DFT results

compound & space group & system & functional & remark & formation energy [eV per atom] \\
\hline
W$_{2}$Si$_{3}$Ge & Amm2 & - & PET-OMAD-S (machine-learned potential) & - & -0.10 \\
ZrNiGa & P63/mmc & - & hybrid DFT (HSE06) & - & -0.60 \\
SnHg$_{3}$Se$_{2}$Te$_{2}$ & Cmm2 & - & DFT-PBEsol & - & -0.14 \\
MgSc$_{2}$SiS$_{6}$ & R-3 & - & SevenNet-0 (machine-learned potential) & - & -1.29 \\
Pb$_{3}$MgHg$_{2}$Te$_{6}$ & Cmmm & - & DFT (r2SCAN) & - & -0.39 \\
Ta$_{3}$TiMn$_{8}$W$_{4}$ & Pm-3m & - & DFT-PBEsol & - & -0.14 \\
Ca$_{2}$CuWO$_{6}$ & C2/m & - & DFT (r2SCAN) & - & -2.51 \\
NbV2C & Cmcm & - & DFT (r2SCAN) & - & -0.45 \\
CsRbCd$_{2}$SbP & P-3m1 & - & DFT (r2SCAN) & - & -0.44 \\
FeRu4CoAl6 & Amm2 & - & DFT (r2SCAN) & not the ground state; doubtful: it includes the strain energy of another functional's geometry & -0.64 \\
Hf3Sc3CoSb2 & P-62m & - & DFT-PBEsol & - & -0.60 \\
In$_{4}$GeSb$_{2}$Te & I-42m & - & LAK & doubtful: it includes the strain energy of another functional's geometry & -0.30 \\
Pb$_{6}$Se$_{5}$Te & P-3m1 & - & DFT-PBEsol & - & -0.51 \\
Sn4Ge2S3Te3 & P3m1 & - & hybrid DFT (HSE06) & doubtful: it includes the strain energy of another functional's geometry & -0.19 \\
CrHg$_{3}$ & I4/mmm & - & DFT (r2SCAN) & not the ground state & 0.20 \\
Hf$_{4}$Se$_{5}$S$_{3}$ & Pm & Pm order with 33% unlike pairs & rVV10 & - & -1.43 \\
TiTa$_{4}$Cr$_{5}$ & P4/mmm & - & DFT (LDA) & doubtful: it includes the strain energy of another functional's geometry & 0.03 \\
Cs$_{2}$Au$_{2}$SeS$_{5}$ & C2 & - & DFT (LDA) & doubtful: it includes the strain energy of another functional's geometry & -0.50 \\
TiSnSSe$_{3}$ & Cm & - & r²SCAN-L & doubtful: it includes the strain energy of another functional's geometry & -0.80 \\
Bi$_{2}$Y$_{2}$Te$_{3}$S$_{3}$ & Pm & - & r²SCAN+rVV10 & - & -1.15 \\
InGa$_{2}$BAs$_{4}$ & P-4m2 & - & DFT (r2SCAN) & - & -0.17 \\
TiGaBr6 & R-3 & - & GAM & - & -0.89 \\
La$_{2}$MnIr$_{2}$ & C2/m & - & hybrid DFT (HSE06) & doubtful: it includes the strain energy of another functional's geometry & -0.63 \\
BaRhBiO6 & P-31c & - & MS0 & doubtful: it includes the strain energy of another functional's geometry & -1.41 \\